crystal; space group; case; functional; result
Hf3Ta2S2Se8; #8; +2% biaxial strain in (010), no Poisson relaxation; PBE+D3(BJ); calculated energy band gap 0.00 eV
Cd2Zn6S5Se3; #156; -; Stillinger-Weber (force field); "VRH shear modulus G 33.37 GPa; modulus of elasticity (Hill average) 87.77 GPa; second-order elastic constant C11 124.7 GPa; second-order elastic constant C12 55.35 GPa; second-order elastic constant C13 54.32 GPa; second-order elastic constant C33 134.3 GPa"
Mg4Zn3O7; #166; ordered, space group R-3m, 29% unlike pairs; DFT (PBEsol); formation enthalpy -2.21 eV per atom
In3Al2As2Sb3; #44; -; PET-OMAD-S (machine-learned potential); formation enthalpy -0.15 eV per atom